orthorhombic ordered Hf0.25Ti0.75O2 in Cmmm, orthorhombic, -1.5% biaxial strain parallel to (100) / GFN1-xTB (tight binding) / calculated band gap E_g 1.47 eV
geikielite (MgTiO3) in R-3, rhombohedral / PBE / calculated band gap E_g 3.59 eV [experiment: band gap = 3.7 eV (geikielite)]
orthorhombic Pd5NiGe3 in Amm2, orthorhombic, (001) biaxial strain, ε_∥ = -2.4%, ε_⊥ = 0 / PBEsol / calculated band gap E_g 0.00 eV
orthorhombic Ag5CuGaSn in Pmm2, orthorhombic, -0.75% strain applied along the [100] axis / PBE / calculated band gap E_g 0.00 eV
tetragonal ordered Cs0.5K0.5GeCl3 in P4/mmm, tetragonal / HSE06@PBE / calculated band gap E_g 1.15 eV
monoclinic ordered CsNiCl1.5I1.5 in Cm, monoclinic, FM spin arrangement / PBE / calculated band gap E_g 0.73 eV
cubic Ce3In in Pm-3m, cubic, +1.5% biaxial strain parallel to (110) / WC / calculated band gap E_g 0.00 eV [experiment: unstrained Ce3In (Cu3Au type, Pm-3m): band gap = 0 eV (a metal, no gap)]
monoclinic SnPbSiO6 in P2, monoclinic / HSE06@PBE / calculated band gap E_g 3.31 eV
orthorhombic SbSCl in Pnma, orthorhombic / SCAN / calculated band gap E_g 1.72 eV
rhombohedral ordered Sc0.75Ga0.25N in R-3m, rhombohedral, lattice fixed to that of Sc3InN4 / HSE06+D3(BJ) / calculated band gap E_g 1.64 eV
CdHg2Te3 in C2 / HSE06@PBE / calculated band gap E_g 0.76 eV
CdZn2O3 in Imm2, -0.75% biaxial strain in the (001) plane / PBEsol (remark: doubtful: the gap is so narrow that the bands may be crossed or inverted) / calculated band gap E_g 0.07 eV